First-principles data

| Crystal | Case | Functional | Remark | Result |
|---|---|---|---|---|
| the aqueous equilibrium [ReO3(OH)(H2O)] + C4H6O6 ⇌ [ReO3(C4H5O6)(H2O)] + H2O | ligand, in any protonation state: L-tartrate | ωB97M-V/SMD//B3LYP-D4 with no outer waters | not checked against measurements, and ωB97M-V/SMD's mean absolute error on binding constants is 9.3 log units | logarithmic equilibrium constant log K at 25 °C -2.4; standard molar Gibbs energy of reaction at 25 °C 13.5 kJ/mol |
| reaction of [Sb(OH)6]⁻ with C2H5NO2 in water to give [Sb(C2H4NO2)(OH)5]⁻ and H2O | ligand, in any protonation state: glycinate | r2SCAN-D4/SMD//B3LYP-D4 with 12 explicit outer waters | not checked against measurements, and ωB97M-V/SMD's mean absolute error on binding constants is 2.5 log units | logarithmic equilibrium constant log K at 25 °C -4.0 |
| the aqueous equilibrium [Sn(C3H2O4)(OH)2(H2O)2] + C3H4O4 ⇌ [Sn(C3H2O4)2(H2O)2] + 2 H2O | ligand, in any protonation state: malonate | ωB97M-V/C-PCM//B3LYP-D4 with no outer waters | not checked against measurements, and ωB97M-V/SMD's mean absolute error on binding constants is 9.3 log units | logarithmic equilibrium constant log K at 25 °C -1.0 |
| the aqueous equilibrium [Sb(OH)6]⁻ + C4H6O6 ⇌ [Sb(C4H4O6)(OH)4]⁻ + 2 H2O | ligand, in any protonation state: L-tartrate | LC-ωPBE-D3(BJ)/SMD//B3LYP-D4 with no outer waters | not checked against measurements, and ωB97M-V/SMD's mean absolute error on binding constants is 9.3 log units | logarithmic equilibrium constant log K at 25 °C 10.2 |
| reaction of [Sn(C2H4NO2)(OH)3(H2O)] with C2H5NO2 in water to give [Sn(C2H4NO2)2(OH)2] and 2 H2O | ligand, in any protonation state: glycinate | ωB97M-V/C-PCM//B3LYP-D4 with no outer waters | not checked against measurements, and ωB97M-V/SMD's mean absolute error on binding constants is 9.3 log units | logarithmic equilibrium constant log K at 25 °C 9.3 |
| reaction of [Sb(OH)3] with C10H16N2O8 in water to give [Sb(C10H13N2O8)] and 3 H2O | ligand, in any protonation state: ethylenediaminetetraacetate | PBE0-D3(BJ)/SMD//B3LYP-D4 with 12 explicit outer waters | not checked against measurements, and ωB97M-V/SMD's mean absolute error on binding constants is 2.5 log units | logarithmic equilibrium constant log K at 25 °C 8.4 |